{"compound": "tantalum(IV) sulfide", "system": "neutral missing S atom (v_S) in a sheet, 36-atom supercell", "method": "WC", "work function [eV]": 5.7}
{"compound": "(001)-oriented Au2Ti surface", "space_group": "I4/mmm", "system": "slab thickness = 16.9 Å", "method": "DFT (r2SCAN)", "remark": "doubtful", "work function [eV]": 5.1}